First-principles data

DD-PBE0 on HSE06 geometries gives the P_Si–F_O center in α-quartz silica (charge +1, spin 1/2, about C1 symmetry, nucleus: P with 3 O at 1.53 to 1.55 Å, part of the defect and with the most spin) (remark: this charge is never the stable one) a net spin on the atom (in its Voronoi cell) of 0.587 electrons. DFT-r2SCAN predicts that an O atom (bonded to 1 In, 1 Ga and 1 Zn; 2.60 Å from the defect) at an O vacancy holding two H (charge 0; as two H on metals; the missing O was bonded to 2 In and 1 Ga; nearest metals Ga at 1.7 Å, In at 2.0 Å, In at 2.4 Å, Ga at 3.3 Å and Zn at 3.8 Å) in low-density non-crystalline InGaZnO₄ (mass density 4.75 g/cm³) (remark: not checked against measurements; a learned potential made the glass; with the core hole its sign may differ) has an initial-state O 1s binding-energy shift (relative to its element's mean in the defect-free film) of -0.54 eV and an initial-state O 1s binding-energy shift (relative to the same atom without the defect) of -0.27 eV. harmonic transition-state theory on rev-vdW-DF2 gives the reaction SiHF3* → SiHF2* + F* on Si-terminated C49-TiSi2(021) (axes a < c < b) (remark: this method missed its lab check on barriers) a log10 of the forward rate constant in s⁻¹ (200 °C) of 5.8, a log10 of the forward rate constant in s⁻¹ (300 °C) of 6.7, a log10 of the forward rate constant in s⁻¹ (400 °C) of 7.4, a log10 of the backward rate constant in s⁻¹ (300 °C, per site at unit coverages) of 4.6 and a log10 of the reaction probability per collision from the gas (300 °C) of -6.8. r2SCAN+rVV10 predicts that tetrakis(dimethylamido)hafnium adsorbed on a full inhibitor layer of hexafluoroacetylacetone (enol) (bound by Hhfac → C5HO2F6* + ½ H2; 2.7 per nm²) on bare (111) face of copper (supercell area of 1.48 nm²) has a shortest distance from the molecule's Hf to an inhibitor's F of 3.45 Å, a height of the precursor's Hf above the undisturbed layer's top heavy atom of 2.6 Å and a net Bader charge of the adsorbed molecule of 0.13 e.